crystal; system; functional; remark; result
Ru segregant at the N-terminated Mo(110)/WC-type TaN(0001) coincidence interface; areal solute density 1/1.05 nm⁻², commensurate 15:14 surface cells, θ = 0.4°, ε(TaN) = 1.4%, -0.7%; r²SCAN; "not checked against measurements; an idealized interface, with no sites tried inside the TaN; the fracture surfaces are metastable"; free-surface segregation energy of a solute from a substitutional site in bulk Mo to the Mo fracture surface (negative if bound) -1.02 eV
Ag at the Mo(110)/bcc Ta(110) coincidence interface; 1 solute per 0.63 nm², 9:8 surface unit cell match, twist angle 19.5°, Ta strain 1.1% and 1.1%; r²SCAN; "not checked against measurements; an idealized interface, with no sites tried inside the Ta; an atom of the conductor has entered the other material"; free-surface segregation energy of a solute from a substitutional site in bulk Mo to the Mo fracture surface (negative if bound) -3.00 eV
Co at the coincidence interface of Mo(110) with N-terminated TiN(111); one solute atom per 0.98 nm², matched at 14:13 surface cells, rotated by 0.8°, TiN strained by 0.2% and -2.7%; r²SCAN; "not checked against measurements; an idealized interface, with no sites tried inside the TiN; the fracture surfaces are metastable"; free-surface segregation energy of a solute from a substitutional site in bulk Mo to the Mo fracture surface (negative if bound) -0.95 eV
Pt solute at the Σ19 (116)/[1-10] symmetrical tilt grain boundary of bcc Mo; one solute per 0.61 nm² of boundary area; r²SCAN; not checked against measurements; surface segregation energy from a substitutional site in bulk Mo, solute left at its as-cleaved site (negative if bound) -1.85 eV